SiH<sub>2</sub>Cl<sub>2</sub> adsorbed on the Si-terminated CoSi<sub>2</sub>(111) surface precovered with 16.1 Si atoms/nm², 1.12 nm² cell; rev-vdW-DF2 (remark: this method missed its lab check on clean surfaces); adsorption energy (negative values indicate binding): -0.33 eV; adsorption energy difference from the bare surface (positive if weaker): 0.02 eV
amorphous In-Ga-Zn oxide (In:Ga:Zn = 3:1:2), O atom (bonded to 4 In; 2.98 Å from the defect) at interstitial H (charge -1; as a hydroxyl; nearest metals In at 2.3 Å, In at 2.4 Å, In at 2.4 Å, In at 2.8 Å and In at 2.9 Å); r2SCAN meta-GGA (remark: such values missed their lab check; a learned potential made the glass; it may ionize in a larger cell; metals trap two of the electrons, and in HSE06 such forms are almost never as stable as charge +1); ¹⁷O quadrupole coupling constant (C_Q): 1.99 MHz; η (EFG): 0.64